Computed values

Compound & Space group & Case & Method & Remark & Result \\
\hline
RP-phase Ca$_2$ZrO$_4$ & - & (001) film at 0% biaxial strain, space group Pbca & r2SCAN+rVV10 & not checked against measurements & energy cost of straining the stress-free cell 11.6 meV per formula unit; ½(σ$_{11}$ + σ$_{22}$) in the film plane (positive when tensile) 0.0 GPa \\
bromine-terminated silicon (100) in the 2×1 reconstruction (one Br at each end of every dimer) & - & one impact of a neutral 25 eV H atom, incident along the normal, on a line that passes 0.93 Å from Br 2.1 Å above the top and 0.70 Å from Si at the top, slab at 0 K, at the moment of the greatest force on the projectile & r2SCAN molecular dynamics & the slab is thin for this impact; one trajectory, not a mean & depth of the projectile relative to the highest host atom (positive below, negative above) -2.33 Å \\
layered hexagonal phase of Al$_{0.67}$Sc$_{0.33}$N with a boron cation fraction of 16.7%, constrained to stay flat & - & clamped to the wurtzite phase's (0001) plane at -3% biaxial strain, one quasi-random Al24Sc16B8N48 cell & DFT (PBEsol) & not checked against measurements & a-axis length 3.126 Å; cell parameter c 4.970 Å \\
dissociation of adsorbed Al(CH$_3$)Br into Al(CH$_3$)* and Br* on Al-terminated Al$_3$Ta(110) & - & - & rev-vdW-DF2 & the saddle has no imaginary mode on a rigid slab & length of the breaking Al-Br bond in the transition state 3.71 Å; transition-state net Bader charge of the adsorbate -0.73 e; ZPVE correction to the forward barrier height -0.01 eV \\
the reaction PtF6* + SiH3* → PtF5* + SiH3F* on Si-terminated PtSi(011) (axes b < a < c) & - & - & harmonic transition-state theory on RPBE//rev-vdW-DF2 & no saddle, as the path falls straight to the products; further bonds break past the saddle & log10 of the forward rate constant in s⁻¹ at 200 °C, per site at unit coverages 4.7; log10 of the forward rate constant in s⁻¹ at 300 °C, per site at unit coverages 5.9; log10 of the forward rate constant in s⁻¹ at 400 °C, per site at unit coverages 6.8; common logarithm of the rate constant of the back reaction in s⁻¹ per site, at 300 °C and unit coverages -3.9 \\
gas-phase reaction SiBrI3 → SiI3 + Br & - & - & RPBE//PBE0-D3(BJ) & not checked against measurements & molar reaction enthalpy at 298 K 295.6 kJ mol⁻¹ \\
wurtzite AlN & P63mc & P on Al's site, charge +1, spin 1/2, about Cs symmetry, nucleus: Al with 4 N at 1.87 to 1.95 Å, 3.13 Å from the atom with the most spin, mean of 2 alike & r2SCAN on HSE06 geometries & this charge is never the stable one; the isotropic part lacks core polarization & a$_{iso}$(²⁷Al) 14.8 MHz; ²⁷Al dipolar hyperfine coupling b (A$_∥$ = a$_{iso}$ + 2b) 1.35 MHz \\
a-InGaZnO (In:Ga:Zn = 1:3:2) & - & Ga atom (bonded to 4 O; 3.37 Å from the defect) at an O vacancy holding one H (charge -1; as H on metal; the missing O was bonded to 1 Ga and 3 Zn; nearest metals Ga at 1.6 Å, Zn at 1.6 Å, Ga at 2.0 Å, Ga at 3.2 Å and Ga at 3.3 Å) & HSE06 on r2SCAN geometries & such values missed their lab check; a learned potential made the glass; it may ionize in a larger cell; metals trap two of the electrons, and in HSE06 such forms are almost never as stable as charge +1 & gallium-71 quadrupolar coupling C_Q -12.2 MHz \\
P21/c HfO$_2$ with 6.25% of the cations replaced by Sc, charge-balanced by O vacancies at 1.56% site concentration & - & clamped to the polar phase's (111) plane at +1% biaxial strain, in its own lowest orientation, one quasi-random Hf30Sc2O63 cell & DFT (r2SCAN) & not checked against measurements & computed band gap (counting any defect levels) 4.1 eV \\
BH3 adsorbed on fluorinated monoclinic HfO2(-111), with 18.3 F per nm² & - & coverage 0.76 per nm², intact & ωB97M-V//r2SCAN+rVV10 & not checked against measurements; the surface is metastable, as it has a lower form & adsorption energy per half B$_2$H$_6$ molecule consumed, free B$_2$H$_6$ as reference 0.20 eV \\
Ru(dmbd)(CO)2 adsorbed on Ru/Si-terminated CsCl-type RuSi(110) & - & dmbd: 2,3-dimethylbutadiene & rev-vdW-DF2 & - & sum of net atomic Bader charges over the adsorbate -0.38 e; work function change upon adsorption at one adsorbate per 1.7 nm² -0.54 eV; harmonic ν$_{max}$ of the adsorbate 3121 1/cm \\
the reaction SiH2N(CH3)2* → N(CH3)2* + SiH2* on Mo(321) & - & - & RPBE//rev-vdW-DF2 & not checked against measurements & reaction energy E$_{rxn}$, non-interacting separate adsorbates -0.88 eV \\